Calculated properties

Q: What does an optimally tuned hybrid (PBE-based, with a spin-orbit correction) give for Mg5TeSe3S [P1]?
A: The min. direct gap minus E_g (optimally tuned hybrid DFT) is 0.00 eV.

Q: What does an optimally tuned hybrid (PBE-based, with a spin-orbit correction) give for KNa2BiF6 [R3]?
A: The min. direct gap minus E_g (optimally tuned hybrid DFT) is 0.04 eV.